SnPb₃O₆ (R3) | r2SCAN meta-GGA (remark: doubtful: the cell and its end members may not have kept one structure) | enthalpy of mixing ΔH_mix from the R3̄ end members Pb₂O₃ and Sn₂O₃: 132.3 meV/atom
Sn3PbO6 (R3) | DFT (PBEsol) (remark: doubtful: the cell and its end members may not have kept one structure) | enthalpy of mixing ΔH_mix from the R3̄ end members Pb₂O₃ and Sn₂O₃: 126.2 meV/atom